Computed values

Crystal  Space group  Case  Theory  Remark  Result
S₈Ti₂VZr  P1̄, #2  -  r2SCAN  -  density of states within about 0.4 eV of the Fermi level 0.269 states/eV per atom; spin polarisation near the Fermi level 78.17 %; largest spin moment on one atom 1.214 μB
Ga5AlSb6  Pmm2  Pb substituting for Al, 1 in 4  r2SCAN  doubtful: the k-mesh, or the interpolation on it, may be too coarse  mean distance from the doped site to its 4 nearest neighbours 2.907 Å